Calculations on neutral V<sub>O</sub> in As2 Ca1 O6 [P-31m] (oxygen-rich environment) with DFT-r2SCAN yield a formation energy of 4.18 eV.
Calculations on neutral V<sub>Ga</sub> in Ga8 Gd16 O35 [P1] (gallium-rich environment) with DFT-r2SCAN yield a formation energy of 3.22 eV.
Calculations on neutral V<sub>O</sub> in As1 In1 O6 Si1 [C2] (oxygen-rich environment) with DFT-HSE06 yield a formation energy of 2.22 eV.
Calculations on neutral V<sub>Ag</sub> in Ag1 Hg2 In1 S4 [Cm] (silver-rich environment) with r2SCAN+rVV10 yield a formation energy of 1.02 eV.
With DFT-r2SCAN, we obtain for a neutral Co vacancy in WReCo2B2 [Pmn21] (Co-rich) a formation energy of 1.47 eV.
Calculations on neutral Vac<sub>V</sub> in Al2 O4 V1 [Imma] (vanadium-rich environment) with r2SCAN+U yield a formation energy of 0.69 eV.
With DFT-r2SCAN, we obtain for a neutral Mg vacancy in Mg5PdCd4Si10P20 [I-4] (Mg-rich) a formation energy of 2.22 eV.
With DFT-PBEsol, we obtain for neutral V<sub>N</sub> in δ′-Ti<sub>2</sub>N (nitrogen-rich environment) a formation energy of 4.92 eV.